* clean (111) surface of nickel, adsorbed product of the step ZnEt2 → ZnEt* + Et*, 1.20 nm⁻² coverage: r2SCAN on r2SCAN+rVV10 geometries (remark: the product may have lower forms) surface work function in the presence of the adsorbate 4.39 eV